Computed values

Formula & Space group & Case & Theory & Remark & Result \\
\hline
PtZn$_7$ & No. 225 & Ga atom occupying a Pt lattice site, sublattice concentration 1/4 & DFT-PBEsol & - & density of states within about 0.4 eV of the Fermi level 0.297 states/eV per atom \\
TiMo$_3$Te$_8$ & No. 187 & neutral Mo vacancy (site 2 of 2), calculated in a cell of 36 atoms & r2SCAN+SOC & - & density of states within about 0.4 eV of the Fermi level 0.488 states/eV per atom \\
Sc3Hf5N8 & R-3m & neutral Hf-on-Sc antisite, 32-atom cell & DFT-PBEsol & - & density of states within about 0.4 eV of the Fermi level 0.264 states/eV per atom \\
VPd$_2$Cu & No. 65 & - & DFT (LDA) & - & density of states within about 0.4 eV of the Fermi level 0.873 states/eV per atom \\
MgTi$_2$C & No. 160 & P atom occupying a C lattice site, sublattice concentration 1/7 & AM05 & - & density of states within about 0.4 eV of the Fermi level 0.763 states/eV per atom \\
Sc$_2$Co$_3$Al & No. 166 & neutral Al vacancy, calculated in a cell of 24 atoms & DFT-HSE06 & doubtful: the cells may be in different spin or electronic states, so their differences needn't come from the stated change & density of states within about 0.4 eV of the Fermi level 0.399 states/eV per atom \\
La$_4$Ag$_3$Zn & No. 123 & In atom occupying a Zn lattice site, sublattice concentration 1/4 & DFT-HSE06 & - & density of states within about 0.4 eV of the Fermi level 0.789 states/eV per atom \\
Pt$_5$ZnAs & No. 123 & - & DFT-HSE06 & - & density of states within about 0.4 eV of the Fermi level 0.338 states/eV per atom \\
Pd8TeS & P-4 & - & DFT-HSE06 & - & density of states within about 0.4 eV of the Fermi level 0.357 states/eV per atom; highest zone-centre vibration of the computed cell 265.9 cm⁻¹; energy of mixing from Pd4S and Pd4Te in the P-421c structure 4.901 meV/atom \\
La$_5$Sn$_2$Ge & No. 55 & - & r2SCAN+rVV10 & - & density of states within about 0.4 eV of the Fermi level 0.903 states/eV per atom \\
Ba3Hf3As5P & Cm & - & DFT-r2SCAN & - & density of states within about 0.4 eV of the Fermi level 0.147 states/eV per atom; shear modulus (Hill average) 44.23 GPa; Young's modulus (Hill average) 109.7 GPa; energy of mixing from BaHfAs2 and BaHfP2 in the R-3m structure 1.402 meV/atom; Poisson's ratio (Hill average) 0.240; longitudinal speed of sound in a polycrystal 4.261 km/s \\
Ti$_4$NiGaN$_2$ & No. 187 & Cd atom occupying a Ga lattice site, sublattice concentration 1/4 & DFT-PBEsol & - & density of states within about 0.4 eV of the Fermi level 0.662 states/eV per atom \\
Sc$_6$NbO$_{12}$ & No. 148 & neutral H interstitial defect, calculated in a cell of 38 atoms & TM & - & density of states within about 0.4 eV of the Fermi level 0.496 states/eV per atom \\
Fe1 Ni1 O4 Sn1 & Imma, orthorhombic & neutral iron-site vacancy, supercell size: 28 atoms & optPBE-vdW & - & density of states within about 0.4 eV of the Fermi level 0.297 states/eV per atom; spin polarisation near the Fermi level -86.41 %; net spin moment of the cell 5.999 μB; largest spin moment on one atom 3.651 μB \\
La6As2P3S & C2/m & neutral As vacancy, 36-atom cell & DFT-PBEsol & - & density of states within about 0.4 eV of the Fermi level 0.363 states/eV per atom \\
VPt6Pd & P4/mmm & - & rev-vdW-DF2 & - & density of states within about 0.4 eV of the Fermi level 1.087 states/eV per atom \\
La$_2$Pd$_3$IrSn$_4$ & No. 115 & neutral La vacancy, calculated in a cell of 30 atoms & DFT-r2SCAN & - & density of states within about 0.4 eV of the Fermi level 0.537 states/eV per atom \\
LaNiRhSn$_2$ & No. 129 & - & DFT-PBEsol & - & density of states within about 0.4 eV of the Fermi level 0.560 states/eV per atom \\
La4PSe2S & I4/mmm & - & r2SCAN+D3(BJ)-ATM & - & density of states within about 0.4 eV of the Fermi level 0.484 states/eV per atom; energy of mixing from La4PSe3 and La4PS3 in the I4/mmm structure 12.46 meV/atom \\
Sc5SiS5 & C2/m & - & DFT-HSE06 & - & density of states within about 0.4 eV of the Fermi level 0.181 states/eV per atom \\
CoPtSe4 & - & sheet & N12 & - & density of states within about 0.4 eV of the Fermi level 0.761 states/eV per atom \\
ZrTi$_2$V$_3$C$_6$ & No. 12 & Mo atom occupying a Ti lattice site, sublattice concentration 1/4 & r2SCAN+rVV10 & - & density of states within about 0.4 eV of the Fermi level 0.412 states/eV per atom \\
Sc3AlN2 & P63/mmc & As substituting for N, 1 in 16 & DFT-PBEsol & - & density of states within about 0.4 eV of the Fermi level 0.392 states/eV per atom \\
KRuO$_3$ & No. 166 & Ir atom occupying a Ru lattice site, sublattice concentration 1/8 & AM05 & - & density of states within about 0.4 eV of the Fermi level 0.359 states/eV per atom \\